DFT results

With RPBE-D3//r²SCAN+rVV10, we obtain for O3 adsorption on Ge(100)-2×1 with a single H on each atom of every dimer (non-dissociative adsorption, θ = 0.78 nm⁻²) (remark: not checked against measurements; at best metastable, as a reacted form is lower in r2SCAN+rVV10; a bond of the surface opens) an adsorption energy (negative if bound) of -1.53 eV.

Calculations on iPrOH adsorbed on α-quartz SiO2(0001) with 9.7 geminal silanols per nm² (non-dissociative adsorption, θ = 0.70 nm⁻²) with r²SCAN+rVV10 (remark: this method missed its lab check) yield an adsorption energy (negative if bound) of -0.75 eV.

With CCSD(T)-corrected RPA+rSE//r²SCAN+rVV10, we obtain for MeOH adsorbed on Si(111), with one H on each top Si atom (non-dissociative adsorption, θ = 0.87 nm⁻²) (remark: not checked against measurements) an adsorption energy (negative if bound) of -0.17 eV.

Calculations on BF3 on the bare Y2O3(111) surface, bixbyite structure (non-dissociative adsorption, θ = 0.52 nm⁻²) with r²SCAN+rVV10 (remark: not checked against measurements) yield an adsorption energy (negative if bound) of -2.94 eV.

Calculations on adsorbed CH3I on Ni/Si-terminated NiSi(111) with r²SCAN+rVV10//rev-vdW-DF2 (remark: the same calculation in rev-vdW-DF2 missed its lab check) yield an adsorption energy (negative if bound) of -0.70 eV and a formation energy (against CH4(g), HI(g) and H2(g)) of 0.03 eV.

Calculations on Hf(OMe)4 adsorbed on hydroxylated anatase TiO2(001), with 4.7 terminal OH per nm² (non-dissociative adsorption, θ = 0.78 nm⁻²) with r²SCAN+rVV10 (remark: not checked against measurements; the real surface's reconstruction is left out; counts from the monomer, though the vapour can be largely dimers) yield an adsorption energy (negative if bound) of -2.80 eV.

With optB88-vdW//rev-vdW-DF2, we obtain for Al(CH3)2Cl adsorbed on Al-terminated γ-TiAl(110) precovered with 8.8 Cl per nm² (A = 1.37 nm²) (remark: the same calculation in rev-vdW-DF2 missed its lab check on clean surfaces; the surface itself rearranges; the layer rearranges into a lower form than its reference; an adsorbed state may be short-lived; the search may have missed a lower arrangement of the layer; may include a further rebuilding of the surface; the layer is metastable) an adsorption energy (negative if bound) of -0.50 eV.

Calculations on Ru(acac)2(CO)2 adsorbed on Ru/Si-terminated CsCl-type RuSi(110) (acac: acetylacetonate) with r²SCAN+rVV10//rev-vdW-DF2 (remark: the same calculation in rev-vdW-DF2 missed its lab check) yield an adsorption energy (negative if bound) of -1.19 eV and a formation energy (against Ru(s), CH4(g), H2O(g) and H2(g)) of 15.00 eV.

Calculations on SiMe3(OMe) adsorbed on bare α-MoO3(010) (coverage 0.77 per nm², intact) with r²SCAN+rVV10 (remark: not checked against measurements; at best metastable, as a reacted form is lower in r2SCAN+rVV10) yield an adsorption energy (negative if bound) of -0.36 eV.

Calculations on ZnMe2 adsorbed on β-Si3N4(0001) with 6.0 NH2 and 6.0 NH per nm² (coverage 0.67 per nm², intact) with HSE06-D3//r²SCAN+rVV10 (remark: not checked against measurements) yield an adsorption energy (negative if bound) of -0.64 eV.

With rev-vdW-DF2, we obtain for Al(CH3)ClI adsorbed on Al-terminated θ-CuAl2(001) (remark: this method missed its lab check) an adsorption energy (negative if bound) of -1.81 eV and a formation energy (against Al(s), CH4(g), HCl(g), HI(g) and H2(g)) of -3.22 eV.

With rev-vdW-DF2, we obtain for SiH4 adsorbed on bare Cu(110) (coverage 0.93 per nm², intact) (remark: the same calculation in r2SCAN+rVV10 missed its lab check; at best metastable, as a reacted form is lower in r2SCAN+rVV10) an adsorption energy (negative if bound) of -0.64 eV.

With ωB97M-V//r²SCAN+rVV10, we obtain for fluorinated α-Al2O3(0001) (15.3 bridging F/nm²) with adsorbed COS (non-dissociative adsorption, θ = 0.73 nm⁻²) (remark: not checked against measurements) an adsorption energy (negative if bound) of -0.21 eV.

Calculations on Ti(OiPr)4 adsorbed on TiN(111), with a full layer of O in the places of the next N (coverage 0.68 per nm², intact) with rev-vdW-DF2 (remark: not checked against measurements; an idealized termination; a bond of the surface opens) yield an adsorption energy (negative if bound) of -1.82 eV.

Calculations on acetone adsorbed on Ru(0001), with a full layer of H in fcc hollows (non-dissociative adsorption, θ = 0.99 nm⁻²) with rev-vdW-DF2 (remark: not checked against measurements; at best metastable, as a reacted form is lower in r2SCAN+rVV10) yield an adsorption energy (negative if bound) of -0.34 eV.

Calculations on SiHI3* on the Si-terminated RhSi(011) surface (MnP structure type, axes b < a < c) with optB88-vdW//rev-vdW-DF2 (remark: the same calculation in rev-vdW-DF2 missed its lab check; some starts fell apart, so it may be short-lived) yield an adsorption energy (negative if bound) of -0.97 eV and a formation energy (against HI(g), SiH4(g) and H2(g)) of -3.04 eV.